DFT results

- tetragonal V2Sc2GeSi in P4mm: HSE12s density of states within about 0.4 eV of the Fermi level 0.481 states/eV per atom, spin polarisation near the Fermi level 30.22 %, largest spin moment on one atom 0.202 μB
- tetragonal NiLaGeN in P4/nmm, (100)-oriented surface, 7.6 Å thick: EV93 work function 2.50 eV
- hexagonal Mn3Hf2Ge in P63/mmc, (10-10)-oriented surface, 12.8 Å thick: HISS net moment 1.52 μB/atom
- trigonal PtSr3 in P312, gold atom occupying a platinum lattice site, 1/6 substitution: r²SCAN+SOC density of states within about 0.4 eV of the Fermi level 0.656 states/eV per atom
- cubic Zn4ZrY in F-43m: DFT-r2SCAN lattice constant a 7.500 Å
- monoclinic SbFeO2F2 in C2/c, titanium atom occupying an antimony lattice site, 1/6 substitution: DFT-r2SCAN lattice constant a 11.93 Å, lattice constant b 5.023 Å, lattice constant c 5.477 Å, mean distance from the doped site to its 4 nearest neighbours 1.864 Å, change in volume per atom 0.451 %
- monoclinic AlNi5Pt6 in C2/m, (100)-oriented surface, 19.4 Å thick: DFT-HSE06 (remark: doubtful: it includes the strain energy of another functional's geometry) surface energy 1.46 J/m2
- rhombohedral Au2PdMg4 in R-3m, (0001)-oriented surface, 7.3 Å thick: SOGGA work function 3.42 eV
- triclinic Sn3In4Au4Sb in P1, neutral gold-site vacancy (next to 5 In and 3 Sn), relative to the pure elements, supercell of 36 atoms: DFT-r2SCAN defect formation energy 0.96 eV
- monoclinic Cu2Pd4AlMg9 in Cm, intermediate defect pair: DFT-HSE06 (remark: doubtful: it includes the strain energy of another functional's geometry) interaction energy of the pair (negative for attraction) 0.009 eV
- tetragonal AgAuTi4 in P4/mmm, neutral titanium-site vacancy (next to 4 Au and 8 Ti), relative to the pure elements, supercell of 24 atoms: PET-OMat-S (machine-learned potential) defect formation energy 2.73 eV
- monoclinic Sn3TiSAsSe6 in Cm, far configuration: HISS (remark: doubtful: it includes the strain energy of another functional's geometry) interaction energy of the pair (negative for attraction) 0.217 eV
- trigonal W3TaSe5Te3 in P3m1, phosphorus atom occupying a selenium lattice site (site 1 of 5), 1/15 substitution: DFT-HSE06 (remark: doubtful: it includes the strain energy of another functional's geometry) substitution energy 1.29 eV
- Ta4Mo5 in I4/mmm: DFT-PBEsol elastic constant C33 431.9 GPa, elastic constant C44 89.38 GPa, Poisson's ratio (Hill average) 0.320, longitudinal speed of sound in a polycrystal 5.295 km/s, transverse speed of sound in a polycrystal 2.724 km/s, elastic Debye temperature 358.6 K
- orthorhombic Ag2CaGeS4 in I222: evGW0@r²SCAN theoretical band gap 1.40 eV
- tetragonal BiLa2O2 in I4/mmm, tantalum atom occupying a bismuth lattice site, 1/5 substitution: vdW-DF3-opt1 (remark: doubtful: it includes the strain energy of another functional's geometry) substitution energy 5.62 eV
- MoV3, (100)-oriented slab, approximately 9 Å thick, {100} in cubic notation, with tantalum replacing the outermost vanadium: HISS theoretical band gap 0.00 eV
- orthorhombic Ga2AgPt in Pmc21: DFT-r2SCAN energy of formation -0.36 eV/atom
- cubic yttrium hexaboride in Pm-3m, (110)-oriented surface, 8.6 Å thick: MACE-MPA-0 (machine-learned potential) surface energy 2.16 J/m2
- tetragonal InNiY2 in P4/mmm, (110)-oriented surface, 12.0 Å thick: DFT-r2SCAN theoretical band gap 0.00 eV
- trigonal PdZrSi in P31m, gallium atom occupying a silicon lattice site (next to 6 Pd and 3 Zr), 1/9 substitution: AM05 (remark: doubtful: it includes the strain energy of another functional's geometry) substitution energy 0.68 eV
- triclinic MnAc2O2Se2 in P-1, neutral interstitial selenium, cell size N_atoms = 28: r²SCAN+rVV10 net spin moment of the cell 0.000 μB, largest spin moment on one atom 4.154 μB
- cubic AuMn3N in Pm-3m, arsenic atom occupying a nitrogen lattice site, 1/8 substitution: MACE-MPA-0 (machine-learned potential) (remark: not the ground state) substitution energy 3.83 eV
- orthorhombic MoZrSi in Pnma, (001)-oriented surface, 4.1 Å thick: HSE03 theoretical band gap 0.00 eV
- orthorhombic Ir6Hf5Mg in Immm, (001)-oriented surface, 19.6 Å thick: DFT-HSE06 theoretical band gap 0.00 eV
- orthorhombic SnHgAg2S4 in Pmn21, vanadium atom occupying a tin lattice site, 1/4 substitution: DFT-PBEsol substitution energy -0.78 eV
- CrAg3Se4 in P-43m, Cd substituting for Ag, 16.7% Cd: DFT-r2SCAN lattice constant a 6.248 Å, mean distance from the doped site to its 4 nearest neighbours 2.647 Å, change in volume per atom 1.908 %
- rhombohedral Al6PtLa2Si4 in R-3m: DFT-PBEsol (remark: without LO-TO splitting) top optical phonon 378 cm-1
- orthorhombic AgAu5Pd2 in Pbam, copper atom occupying a gold lattice site (site 1 of 3), 1/20 substitution: DFT-PBEsol density of states within about 0.4 eV of the Fermi level 0.365 states/eV per atom
- tetragonal Mo2NbVO10 in P4mm, neutral hydrogen in an interstitial position, cell size N_atoms = 28: DFT-r2SCAN largest shift of a host atom 0.468 Å
- orthorhombic AlInPAs in Pmm2, neutral aluminum-site vacancy (next to 4 As), cell size N_atoms = 32: DFT-HSE06 (remark: doubtful: the moment doesn't fit the electron count, so bands are partly filled on this k-mesh) theoretical widest gap near the Fermi level 0.953 eV, theoretical gap between filled and empty levels 0.000 eV, net spin moment of the cell 2 μB, largest spin moment on one atom 0.339 μB
- Rb2NaRuF6 in Fm-3m, (110) surface, 6.0 Å film: DFT-r2SCAN theoretical band gap 0.98 eV